r²SCAN+rVV10 gives non-polar orthorhombic (Pbcn) Hf0.75Zr0.25O2 with uncompensated vacancies on 3.12% of the O sites (fully relaxed, single Hf24Zr8O62 SQS) a volume/cation of 36.02 Å³. DFT-r2SCAN gives cobalt disilicide (CoSi2) (space group Fm-3m) (CaF2-type, under uniaxial tensile stress along [111]) an E_strain at tensile strain ε = 1% of 0.9 meV atom⁻¹, an E_strain at tensile strain ε = 2.5% of 5.8 meV atom⁻¹, an E_strain at tensile strain ε = 5% of 21.8 meV atom⁻¹, an E_strain at tensile strain ε = 7.5% of 44.5 meV atom⁻¹ and an E_strain at tensile strain ε = 8.8% of 56.8 meV atom⁻¹. B2GP-PLYP-D3(BJ)//ωB97X-D3(BJ) predicts that Cl⁺ fragment ion production via e⁻ + AlCl2(OSiH3) → AlCl(OSiH3) + Cl⁺ + 2e⁻ in the gas phase (remark: not checked against measurements) has a thermodynamic energy threshold E_thr at 0 K of 17.83 eV. PBEsol + non-self-consistent spin-orbit coupling on rescaled r²SCAN geometries predicts that a free-standing 1.51 nm thick (0001) film of Os (space group P63/mmc) (7 atomic layers) has a Fermi-level DOS per atom of 0.737 states/(eV atom). DFT-r2SCAN predicts that C on Al's site next to a vacancy of Al in α-Al2O3 (space group R-3c) (charge -2, atom: O with 3 Al at 1.76 to 1.85 Å, 2.0 Å from the defect) has a ground-state Bader charge of O of -1.64 e and a Δq_Bader(O) relative to the pristine bulk of 0.03 e. scalar-relativistic r²SCAN gives a pair of neutral Ba and Lu atoms in vacuum (lowest electronic state found, positive when Lu carries the partial positive charge) a dipole at 0.9 Å internuclear separation of -5.44 D, a dipole at 1 Å internuclear separation of -4.27 D, a dipole at 1.1 Å internuclear separation of -2.93 D, a dipole at 1.2 Å internuclear separation of -0.68 D, a dipole at 1.3 Å internuclear separation of -1.13 D and a dipole at 1.4 Å internuclear separation of -1.13 D. r²SCAN+rVV10 predicts that a regular Si-O bond near the interface of SiO2 on the polar faces of Al0.25Ga0.75N (1.6 Å into the amorphous SiO2 from interface 1, the metal face, (0001), of Al0.25Ga0.75N against SiO2, total charge 0, reaction: Si-O + H2 → Si-H + H-O) (remark: one path at one site in one model; may include a change elsewhere in the stack; not checked against measurements) has an activation barrier in the forward direction of 1.24 eV, an energy of the transition state relative to the final state of 1.52 eV and a reaction energy of -0.28 eV. PW6B95-D3(BJ)//ωB97X-D3(BJ) gives the homogeneous gas reaction in which RhCl(PF3)2 oxidatively adds SiH2Cl2 to afford Rh(SiH2Cl)Cl2(PF3)2 (remark: the same calculation in ωB97M-V missed its lab check on activation energies) a H(TS) − H(separated reactants) at 298 K on the singlet (S = 0) surface of -42.4 kJ mol⁻¹. transition-state theory with Eckart tunneling on ωB97M-V//ωB97X-D3(BJ) gives the gas-phase reaction MoH2Cp2 + Si(NH2)3 → MoHCp2 + SiH(NH2)3 (second reactant: a molecular model of a K centre, which is a threefold Si with an unpaired electron; surface modeled: silicon nitride) (remark: not checked against measurements; overstated, as the saddle lies below the reactants) a log10 per-collision reaction probability (HPL, 100 °C) of 0.0, a log10 per-collision reaction probability (HPL, 200 °C) of -0.1, a log10 per-collision reaction probability (HPL, 300 °C) of -0.6 and a log10 per-collision reaction probability (HPL, 400 °C) of -1.3. DFT-r2SCAN gives interstitial phosphorus (P_{i}) in ruthenium aluminide (RuAl) (space group Pm-3m) (ground-state configuration, P adjacent to 2 Al and 4 Ru) (remark: rough, from a coarse k-mesh) a relaxation volume ΔV_rel of 21.1 Å³. r²SCAN (VASP) gives As_P at the (111) CTB in boron phosphide (BP) (space group F-43m) (twinned by rotation, not reflection, net charge 0) (remark: not checked against measurements) a segregation energy at the site closest to the fault plane (negative = bound) of -0.048 eV. optB88-vdW//rev-vdW-DF2 gives CH3C(O)O adsorbed on the Cu (111) facet (remark: the same calculation in rev-vdW-DF2 missed its lab check) a formation energy referenced to gas-phase CH4, H2O and H2 of 1.54 eV. r²SCAN+rVV10 predicts that polar orthorhombic (Pca21) Hf0.5Zr0.5O2 with Al on 12.5% of the cation sites and Ta on 12.5% of the cation sites (stress-free, one quasi-random Hf12Zr12Al4Ta4O64 cell) has a mean Born effective charge on Al atoms of 3.38 e, a mean Born effective charge on Hf atoms of 5.25 e, a mean Born effective charge on Zr atoms of 5.29 e, a mean Born effective charge on Ta atoms of 6.15 e and a mean Born effective charge on O atoms of -2.57 e. transition-state theory on ωB97M-V//r²SCAN+rVV10 gives the reaction aniline → NHPh* + H* (by N-H scission, opening one of the surface's Si-O bonds) on α-cristobalite SiO2(101) with a surface OCH3 density of 4.9 nm⁻² (supercell area 1.63 nm², p_gas = 10 Pa) (remark: r2SCAN+rVV10 missed its lab check on sticking probabilities; the product can fall back, so it assumes a further step that takes 1 s; with estimated vibrations) a log10 of the net rate per site in s⁻¹ at 150 °C, ignoring competing reactions of -24.7, a log10 of the net rate per site in s⁻¹ at 250 °C, ignoring competing reactions of -22.9, a log10 of the net rate per site in s⁻¹ at 350 °C, ignoring competing reactions of -21.7 and a log10 of the net rate per site in s⁻¹ at 450 °C, ignoring competing reactions of -20.8. CCSD(T)//ωB97X-D3(BJ) predicts that the gas-phase ion-pair formation e⁻ + SiMe2(NH2) → SiMe2⁺ + NH2⁻ + e⁻ (remark: not checked against measurements) has a thermodynamic energy threshold E_thr at 0 K of 10.52 eV. r²SCAN+rVV10 predicts that a C atom (bonded to 3 H and C; the higher in binding energy of 2 such) of intact adsorbed iPrOH on amorphous HfO2 with 6.7 OH per nm² (coverage 0.84 per nm²) (remark: one small patch, and a learned potential made the glass) has a C–H bond length of 1.09 Å, a d_C-C of 1.51 Å and a height relative to the topmost heavy atom of the surface before adsorption of -0.3 Å. DFT-r2SCAN gives a Zn atom (bonded to 4 O; 2.71 Å from the defect) at interstitial H (charge +1; as a hydroxyl; nearest metals In at 2.6 Å, Ga at 2.7 Å, Zn at 2.7 Å, Zn at 2.8 Å and Ga at 3.0 Å) in InGaZnO4 in the amorphous phase (remark: not checked against measurements; a learned potential made the glass; without the cell's charged background, about 0.2 eV higher per unit of positive charge; with the core hole its sign may differ) an initial-state contribution to the Zn 1s binding energy shift from the average over Zn atoms in the defect-free film of 0.11 eV and a defect-induced initial-state shift in the Zn 1s binding energy of the same atom of 0.05 eV. CCSD(T)//ωB97X-D3(BJ) gives the gas-phase dissociative ionization e⁻ + SiH2FBr → SiHFBr⁺ + H + 2 e⁻ (remark: not checked against measurements) a thermodynamic energy threshold E_thr at 0 K of 11.86 eV. harmonic transition-state theory on RPBE//rev-vdW-DF2 gives CCHCHCCHCO* dissociation into CHCCHCHC* and CO* on Rh(211) a log10 of the forward rate constant in s⁻¹ at 200 °C of 9.0, a log10 of the forward rate constant in s⁻¹ at 300 °C of 9.8, a log10 of the forward rate constant in s⁻¹ at 400 °C of 10.4 and a log10 of the site-normalized backward rate constant in s⁻¹ at unit coverages, 300 °C of -1.0. a collision-limit estimate on ωB97M-V//PBE0-D3(BJ) predicts that the gas-phase reaction GaBr3(NCMe) → GaBr3 + MeCN (NCMe: acetonitrile) (remark: not checked against measurements) has a log10 of an upper bound on the high-pressure rate constant in s⁻¹ at 200 °C of 8.9, a log10 of an upper bound on the high-pressure rate constant in s⁻¹ at 300 °C of 10.4 and a log10 of an upper bound on the high-pressure rate constant in s⁻¹ at 400 °C of 11.4. HISS gives a Ga vacancy near the interface of Al2O3 on GaN(0001) (6.1 Å into the GaN from interface 1, the Ga face, (0001), of GaN against Al2O3, at a site bonded to 4 N, Fermi level at the VBM of GaN, against α-Ga) (remark: one site in one model; a broken-symmetry spin state; a hybrid's energy for a metal is a doubtful reference; not checked against measurements) a formation energy (q = +1) of 6.74 eV. r²SCAN with HSE06 band edges gives antimony substituting for zirconium (Sb_{Zr}) in ordered Hf0.5Zr0.5O2 (space group Cmmm) (chemical potentials referenced to the elemental phases) (remark: not checked against measurements) a formation energy for EF in the middle of the band gap of 6.53 eV and a most stable charge state with the Fermi level at midgap of 1 e. CCSD(T)//PBE0-D3(BJ) gives the gas-phase reaction RhCp(CO)2 → Rh(CO)2 + Cp (remark: not checked against measurements) an enthalpy change for the reaction at 298 K of 394.9 kJ mol⁻¹. harmonic transition-state theory on optB88-vdW//rev-vdW-DF2 predicts that CH3CCH(a) → CH3CC(a) + H(a) on the Si-terminated (10-12) face of NbSi2 (remark: the same calculation in rev-vdW-DF2 missed its lab check on barriers) has a log10 of the forward rate constant in s⁻¹ at 200 °C of 1.2, a log10 of the forward rate constant in s⁻¹ at 300 °C of 3.3, a log10 of the forward rate constant in s⁻¹ at 400 °C of 4.7, a log10 of the site-normalized backward rate constant in s⁻¹ at unit coverages, 300 °C of 1.5 and a log10 of the reaction probability per gas-surface collision at 300 °C of 0.0.